DFT results

the gas-phase abstraction Co(acac)2 + NH2 → Co(CH3C(O)CHC(CH2)O)(acac) + NH3, acac: acetylacetonate; ωB97X-D3(BJ); activation entropy at 298 K and 1 bar (from separated reactants, quintet path) -132.7 J/(mol K); zero-point contribution to the activation enthalpy (from separated reactants, quintet path) -1.9 kJ/mol
protolysis reaction H₂ + SiH(CH₃)₂(N(CH₃)₂) → CH₄ + SiH₂(CH₃)(N(CH₃)₂) in the gas phase; ωB97X-D3(BJ); ΔS‡ (298 K, 1 bar, singlet path, vs. separated reactants) -127.1 J/(mol K); zero-point energy of the singlet transition state relative to the separated reactants 14.3 kJ mol⁻¹
ligand redistribution GeH₂(CH₃)₂(g) + Al(CH₃)₃(g) → GeH(CH₃)₃(g) + AlH(CH₃)₂(g); ωB97X-D3(BJ); ΔS‡ (298 K, 1 bar, singlet path, vs. separated reactants) -182.0 J/(mol K); zero-point energy of the singlet transition state relative to the separated reactants 9.1 kJ mol⁻¹
gas-phase ligand exchange GeH4 + Al(N(CH3)2)3 → GeH3N(CH3)2 + AlH(N(CH3)2)2; ωB97X-D3(BJ); ΔS‡ (298 K, 1 bar, singlet path, vs. separated reactants) -154.4 J/(mol K); zero-point energy of the singlet transition state relative to the separated reactants 7.1 kJ mol⁻¹